{"formula": "BaNb4O6", "sg": "P4/mmm", "xc": "r2SCAN+SOC", "DOS within ~0.4 eV of E_F [states/eV per atom]": 0.231}
{"formula": "ZrNiSi2", "sg": "Cmcm", "case": "(001) surface, 9.6 Å film", "xc": "HSE06", "work function φ [eV]": 4.53}
{"formula": "FrNbF6", "sg": "R-3", "case": "(11-20) surface, 8.1 Å film", "xc": "r2SCAN", "E_vac − E_CBM [eV]": 3.83}
{"formula": "SrAuP", "sg": "P-6m2", "case": "Ba on the Sr site (site 1 of 2), 1 in 12", "xc": "r2SCAN-L", "remark": "doubtful: it includes the strain energy of another functional's geometry", "substitution energy E_sub [eV]": 0.00}